MACE-MPA-0 (machine-learned potential) run on Au3Cd2AsO6 (space group C2/m) finished: bulk elastic modulus = 106 GPa